formula & symmetry & case & method & remark & result \\
\hline
Nb$_2$B$_3$ & Cmcm & crystal structure from r2SCAN, cell edges c, a, b in order of increasing length & HSE06 + Boltzmann transport with a constant relaxation time & the same calculation in r2SCAN missed its lab check on Hall coefficients for a constant mean free path & ordinary R$_H$ (B ∥ a, B → 0, 295 K) -0.980 ×10⁻¹⁰ m³/C; initial slope dρ_H/dB of the ordinary Hall resistivity for B ∥ b at 295 K (negative if electron-like) -0.751 ×10⁻¹⁰ m³/C; weak-field ordinary Hall constant at 295 K for a c-axis field (positive if hole-like) -2.33 ×10⁻¹⁰ m³/C; ordinary Hall coefficient R$_0$ in the weak-field limit at 295 K, averaged over directions (negative for electron-like carriers) -1.35 ×10⁻¹⁰ m³/C \\
NbPSe & Immm & relaxed using the r2SCAN functional, a the shortest axis and c the longest & r2SCAN + Boltzmann transport with a constant relaxation time & this method missed its lab check on Hall coefficients for a constant mean free path; a component's sign depends on the scattering that is assumed; so anisotropic that a polycrystal's value can lie far from the mean & ordinary R$_H$ (B ∥ a, B → 0, 295 K) 2.23 ×10⁻¹⁰ m³/C; initial slope dρ_H/dB of the ordinary Hall resistivity for B ∥ b at 295 K (negative if electron-like) -2.82 ×10⁻¹⁰ m³/C; weak-field ordinary Hall constant at 295 K for a c-axis field (positive if hole-like) -2.65 ×10⁻¹⁰ m³/C; ordinary Hall coefficient R$_0$ in the weak-field limit at 295 K, averaged over directions (negative for electron-like carriers) -1.08 ×10⁻¹⁰ m³/C \\
CaCdSn & P-62m & r²SCAN geometry & HSE06 + Boltzmann transport with a constant mean free path & the same calculation in r2SCAN missed its lab check; its Fermi surface is small, so slight doping could change this greatly; the mean Hall coefficient's sign depends on the scattering that is assumed & ordinary R$_H$ (B ∥ a, B → 0, 295 K) -57.5 ×10⁻¹⁰ m³/C; weak-field ordinary Hall constant at 295 K for a c-axis field (positive if hole-like) -157 ×10⁻¹⁰ m³/C; ordinary Hall coefficient R$_0$ in the weak-field limit at 295 K, averaged over directions (negative for electron-like carriers) -90.8 ×10⁻¹⁰ m³/C \\
LuNi & Pnma & relaxed using the r2SCAN functional, b the shortest axis and a the longest & HSE06 + Boltzmann transport with a constant mean free path & the same calculation in r2SCAN missed its lab check; a component's sign depends on the scattering that is assumed; so anisotropic that a polycrystal's value can lie far from the mean & ordinary R$_H$ (B ∥ a, B → 0, 295 K) -0.178 ×10⁻¹⁰ m³/C; initial slope dρ_H/dB of the ordinary Hall resistivity for B ∥ b at 295 K (negative if electron-like) 0.536 ×10⁻¹⁰ m³/C; weak-field ordinary Hall constant at 295 K for a c-axis field (positive if hole-like) 1.20 ×10⁻¹⁰ m³/C; ordinary Hall coefficient R$_0$ in the weak-field limit at 295 K, averaged over directions (negative for electron-like carriers) 0.519 ×10⁻¹⁰ m³/C \\
PbTa$_3$S$_6$ & P6$_3$/mcm & r²SCAN geometry & r2SCAN + Boltzmann transport with a constant mean free path & this method missed its lab check; so anisotropic that a polycrystal's value can lie far from the mean & ordinary R$_H$ (B ∥ a, B → 0, 295 K) 8.86 ×10⁻¹⁰ m³/C; weak-field ordinary Hall constant at 295 K for a c-axis field (positive if hole-like) 16.0 ×10⁻¹⁰ m³/C; ordinary Hall coefficient R$_0$ in the weak-field limit at 295 K, averaged over directions (negative for electron-like carriers) 11.2 ×10⁻¹⁰ m³/C \\
MoAs$_2$ & C2/m & relaxed using the r2SCAN functional, b the shortest axis and a the longest & LAK + Boltzmann transport with a constant relaxation time & the same calculation in r2SCAN missed its lab check on Hall coefficients for a constant mean free path; a component's sign depends on the scattering that is assumed; so anisotropic that a polycrystal's value can lie far from the mean & ordinary Hall coefficient R$_0$ in the weak-field limit at 295 K, averaged over directions (negative for electron-like carriers) -0.270 ×10⁻¹⁰ m³/C \\
Mo3NiB3 & Cmcm & r2SCAN structure, axes a < b < c & r2SCAN + spin-orbit coupling + Boltzmann transport with a constant relaxation time & the same calculation in r2SCAN missed its lab check on Hall coefficients for a constant mean free path & ordinary R$_H$ (B ∥ a, B → 0, 295 K) -2.92 ×10⁻¹⁰ m³/C; initial slope dρ_H/dB of the ordinary Hall resistivity for B ∥ b at 295 K (negative if electron-like) -1.68 ×10⁻¹⁰ m³/C; weak-field ordinary Hall constant at 295 K for a c-axis field (positive if hole-like) -4.43 ×10⁻¹⁰ m³/C; ordinary Hall coefficient R$_0$ in the weak-field limit at 295 K, averaged over directions (negative for electron-like carriers) -3.01 ×10⁻¹⁰ m³/C \\
Hf$_2$CuGe$_4$ & Cmcm & crystal structure from r2SCAN, cell edges c, a, b in order of increasing length & HSE06 + Boltzmann transport with a constant mean free path & the same calculation in r2SCAN missed its lab check; a component's sign depends on the scattering that is assumed; so anisotropic that a polycrystal's value can lie far from the mean & ordinary R$_H$ (B ∥ a, B → 0, 295 K) 11.4 ×10⁻¹⁰ m³/C; initial slope dρ_H/dB of the ordinary Hall resistivity for B ∥ b at 295 K (negative if electron-like) 2.35 ×10⁻¹⁰ m³/C; weak-field ordinary Hall constant at 295 K for a c-axis field (positive if hole-like) 10.9 ×10⁻¹⁰ m³/C; ordinary Hall coefficient R$_0$ in the weak-field limit at 295 K, averaged over directions (negative for electron-like carriers) 8.22 ×10⁻¹⁰ m³/C \\
ThCr2Si2-type BaRh$_2$As$_2$ & - & r²SCAN geometry & LAK + Boltzmann transport with a constant relaxation time & the same calculation in r2SCAN missed its lab check on Hall coefficients for a constant mean free path; the mean Hall coefficient's sign depends on the scattering that is assumed & ordinary R$_H$ (B ∥ a, B → 0, 295 K) -0.065 ×10⁻¹⁰ m³/C; weak-field ordinary Hall constant at 295 K for a c-axis field (positive if hole-like) 0.412 ×10⁻¹⁰ m³/C; ordinary Hall coefficient R$_0$ in the weak-field limit at 295 K, averaged over directions (negative for electron-like carriers) 0.094 ×10⁻¹⁰ m³/C \\
Ti$_2$Ni$_2$In & P4$_2$/mnm & r²SCAN geometry & r2SCAN + Boltzmann transport with a constant relaxation time & this method missed its lab check on Hall coefficients for a constant mean free path; so anisotropic that a polycrystal's value can lie far from the mean & ordinary R$_H$ (B ∥ a, B → 0, 295 K) 3.80 ×10⁻¹⁰ m³/C; weak-field ordinary Hall constant at 295 K for a c-axis field (positive if hole-like) 7.36 ×10⁻¹⁰ m³/C; ordinary Hall coefficient R$_0$ in the weak-field limit at 295 K, averaged over directions (negative for electron-like carriers) 4.99 ×10⁻¹⁰ m³/C \\
CaCu$_2$Sn$_2$ & C2/m & relaxed using the r2SCAN functional, b the shortest axis and a the longest & r2SCAN + spin-orbit coupling + Boltzmann transport with a constant relaxation time & the same calculation in r2SCAN missed its lab check on Hall coefficients for a constant mean free path & ordinary Hall coefficient R$_0$ in the weak-field limit at 295 K, averaged over directions (negative for electron-like carriers) 1.33 ×10⁻¹⁰ m³/C \\
La$_2$Pd$_2$Pb & P4/mbm & r²SCAN geometry & LAK + Boltzmann transport with a constant mean free path & the same calculation in r2SCAN missed its lab check; the mean Hall coefficient's sign depends on the scattering that is assumed & ordinary R$_H$ (B ∥ a, B → 0, 295 K) 0.861 ×10⁻¹⁰ m³/C; weak-field ordinary Hall constant at 295 K for a c-axis field (positive if hole-like) -1.73 ×10⁻¹⁰ m³/C; ordinary Hall coefficient R$_0$ in the weak-field limit at 295 K, averaged over directions (negative for electron-like carriers) -0.003 ×10⁻¹⁰ m³/C \\